Calculated properties

- Zn3Te2Se [Cc]: r²SCAN and r²SCAN+rVV10 highest polar longitudinal frequency 229 cm-1
- Cs2KAl3F12 [R-3m]: DFT (r2SCAN) highest mode slope 5.7 cm-1/GPa, highest mode Gruneisen parameter 0.36, least Gruneisen parameter of modes from 50 cm-1 0.08, bulk modulus 44 GPa
- C-type ferric metaphosphate: r²SCAN+U spontaneous polarisation 0.3 μC/cm², switching barrier upper bound 3.0 meV/atom, polar well depth upper bound 3.0 meV/atom, non-polar reference's energy above the crystal 3.0 meV/atom
- CdGa₂Cl₈ [C2/m]: r²SCAN+rVV10 isochoric specific heat at 298 K 0.473 J/(g K)
- ordered Sr₀.₃₇₅Ca₀.₆₂₅Te [R-3m]: r²SCAN+rVV10 vibrational free energy (50 K) 20 meV/atom, vibrational free energy (100 K) 14 meV/atom, vibrational free energy (200 K) -12 meV/atom, vibrational free energy (298 K) -51 meV/atom, vibrational free energy (600 K) -212 meV/atom, vibrational free energy (1000 K) -486 meV/atom
- Ca₂(BO₃)Cl [P2₁/c]: DFT (r2SCAN) mean phonon frequency (Ca) 220 cm-1, mean phonon frequency (B) 896 cm-1, mean phonon frequency (O) 475 cm-1, mean phonon frequency (Cl) 155 cm-1
- stannite Cu₂HgGeS₄ [I-42m]: DFT (r2SCAN) thermal pressure at 300 K (a) 2.4 MPa/K, thermal pressure at 300 K (b) 2.4 MPa/K, thermal pressure at 300 K (c) 2.2 MPa/K
- CrSnO₄ [P2₁/c]: r²SCAN+U (remark: may be too low, without LO-TO splitting) highest phonon frequency 774 cm-1
- Ca₄CeN₄ [C2/m]: DFT (r2SCAN) vibrational free energy (50 K) 49 meV/atom, vibrational free energy (100 K) 47 meV/atom, vibrational free energy (200 K) 36 meV/atom, vibrational free energy (298 K) 16 meV/atom, vibrational free energy (600 K) -85 meV/atom, vibrational free energy (1000 K) -277 meV/atom
- ZnCoAl₄O₈ [F-43m]: r²SCAN+U and HSE06 electronic permittivity 3.23, ionic permittivity 5.39, refractive index 1.80, birefringence 0.000, reflectance below the gap 0.081, electronic polarisability 13.5 Å³ per formula unit
- alpha-Zr₂N₂S, holes: r²SCAN + SOC (remark: The undoped crystal's own electrons and holes change the coefficient by 10 μV/K or more up to 10¹⁸ per cm³ at 900 K, and the second set's often at heavier doping and lower temperature too. Those values hang on the gap, and on giving electrons and holes the same relaxation time. r2SCAN usually makes a gap too narrow. HSE06 gives these bands a gap of 1.42 eV) highest power factor over relaxation time (300 K) 2.8 ×10¹⁰ W/(m K² s), highest power factor over relaxation time (600 K) 9.5 ×10¹⁰ W/(m K² s), highest power factor over relaxation time (900 K) 20 ×10¹⁰ W/(m K² s)
- Ba₃WO₅Cl₂ [Cmcm]: DFT (r2SCAN) nearest neighbours (W–O) 1.74 Å, nearest neighbours (Ba–O) 2.62 Å, nearest neighbours (Ba–Cl) 3.15 Å
- tin(II) oxide [Pbcm], electrons: r²SCAN + SOC highest power factor over relaxation time (with a coefficient of at least 100 microvolt per K, 300 K) 14 ×10¹⁰ W/(m K² s)
- Mg₂ZnMoN₄ [I-42m], T/K = 600: DFT (r2SCAN) lattice thermal conductivity (a) 14 W/(m K), lattice thermal conductivity (b) 14 W/(m K), lattice thermal conductivity (c) 9.7 W/(m K)
- perovskite SrTaO2N [I4/mcm]: r²SCAN + SOC (remark: The undoped crystal's own electrons and holes change the coefficient by 10 μV/K or more up to 10¹⁸ per cm³ at 900 K, and the second set's often at heavier doping and lower temperature too. Those values hang on the gap, and on giving electrons and holes the same relaxation time. r2SCAN usually makes a gap too narrow. HSE06 gives these bands a gap of 1.94 eV) undoped Seebeck coefficient with scattering by density of states (600 K) 110 μV/K, undoped Seebeck coefficient with scattering by density of states (900 K) 95 μV/K
- BaIn2Se2S2 [Cccm]: r²SCAN+rVV10 vibrational free energy (50 K) 27 meV/atom, vibrational free energy (100 K) 21 meV/atom, vibrational free energy (200 K) -3 meV/atom, vibrational free energy (298 K) -38 meV/atom, vibrational free energy (600 K) -187 meV/atom, vibrational free energy (1000 K) -446 meV/atom